First-principles data

- Sn₂FeNbO₆ in Pmm2: WC net magnetic moment μ 0.50 μB/atom
- Bi₂FeAlO₆ in R3, +1% biaxial strain parallel to (0001): r2SCAN (remark: not the ground state) net magnetic moment μ 0.50 μB/atom
- PtPd₂Co₃Si₃ in Amm2: optB88-vdW net magnetic moment μ 0.14 μB/atom
- A-site-ordered BaLaMn₂O₆, magnetic ordering: ferromagnetic: PBEsol net magnetic moment μ 0.70 μB/atom; vs experimental value: BaLaMn2O6 (A-site ordered perovskite, tetragonal, P4/mmm): saturation moment per atom = 0.6 μB (in 5 T field, magnetization)
- KTiPCl in R3m: PBE net magnetic moment μ 0.25 μB/atom
- CsPtNiF₆ in Imma: PBE+U net magnetic moment μ 0.19 μB/atom
- layered Li2MnO3 in C2/m: r2SCAN net magnetic moment μ 0.00 μB/atom
- Na₃Mn₂FeO₆ in P1̄: r2SCAN net magnetic moment μ 0.00 μB/atom